First-principles data

freestanding Hf<sub>0.5</sub>Zr<sub>0.5</sub>O<sub>2</sub> membrane with (100) faces and 6 cation layers, derived from the monoclinic P21/c polymorph, cations ordered in alternating Hf and Zr planes, 1 HF per surface, in-plane cell area 27 Å² by r²SCAN+rVV10 (remark: not checked against measurements) => mean bond length of F bound to 1 cation (at the surface) 1.96 Å, mean Bader charge of F bound to 1 cation (at the surface) -0.73 e, mean bond length of O bound to 2 cations (at the surface) 1.96 Å, mean Bader charge of O bound to 2 cations (at the surface) -1.20 e, mean bond length of O bound to 4 cations (at the surface) 2.22 Å, mean Bader charge of O bound to 4 cations (at the surface) -1.37 e
freestanding HfO<sub>2</sub> membrane with (001) faces and 4 cation layers, derived from the monoclinic P21/c polymorph, 2 O per face in a 26 Å² surface unit cell, each replaced with 2 F by r²SCAN+rVV10 (remark: not checked against measurements) => mean bond length of F bound to 1 cation (at the surface) 1.89 Å, mean Bader charge of F bound to 1 cation (at the surface) -0.65 e, mean bond length of F bound to 2 cations (at the surface) 2.08 Å, mean Bader charge of F bound to 2 cations (at the surface) -0.73 e, mean bond length of O bound to 3 cations (at the surface) 2.08 Å, mean Bader charge of O bound to 3 cations (at the surface) -1.30 e
free-standing α-Al<sub>2</sub>O<sub>3</sub> in the corundum structure (R-3c, (01-12) slab, thickness = 8 cation layers), Miller indices referred to a 4.8 × 4.8 × 13.0 Å cell, 2 HF adsorbed per 24 Å² surface cell on each side by r²SCAN+rVV10 (remark: not checked against measurements) => mean bond length of F bound to 1 cation (at the surface) 1.68 Å, mean Bader charge of F bound to 1 cation (at the surface) -0.85 e, mean bond length of O bound to 4 cations (at the surface) 1.91 Å, mean Bader charge of O bound to 4 cations (at the surface) -1.68 e, mean bond length of OH bound to 3 cations (at the surface) 1.95 Å, mean Bader charge of OH bound to 3 cations (at the surface) -0.85 e
free-standing TiO<sub>2</sub>(101) thin film (rutile, P42/mnm, 6 cation layers), 2×1 cell, with 2 × (O replaced by 2 F) on each face per 50 Å² cell by r²SCAN+rVV10 (remark: not checked against measurements) => mean bond length of F bound to 1 cation (at the surface) 1.76 Å, mean Bader charge of F bound to 1 cation (at the surface) -0.61 e, mean bond length of F bound to 2 cations (at the surface) 1.99 Å, mean Bader charge of F bound to 2 cations (at the surface) -0.73 e, mean bond length of O bound to 2 cations (at the surface) 1.81 Å, mean Bader charge of O bound to 2 cations (at the surface) -1.04 e